DFT results

At the r²SCAN+U level, tetragonal CoNbO4 in I41md shows a shear modulus G of 111 GPa and an elastic modulus (E) of 288 GPa. At the r2SCAN level, tetragonal ScTa2Co5B2 in P4/mbm shows a calculated density of 10.40 g/cm^3, an E_hull (compound itself excluded from the hull) of 95 meV per atom and a cohesive energy of 5.95 eV atom⁻¹. At the r²SCAN+U level, orthorhombic Li2TiVO4 in Imma shows a current spin polarization along the optimal direction of 0.0 %, a maximal altermagnetic spin-splitting energy of 0.00 eV, an average altermagnetic (AM) splitting of opposite-spin bands of 0.000 eV and an energy gain of the most stable altermagnetic configuration over the lowest non-altermagnetic one of -14.2 meV per magnetic atom. At the r²SCAN+rVV10 level, rhombohedral B2O3 (boron trioxide) in R-3c shows a net magnetization of 0.00 μB/atom.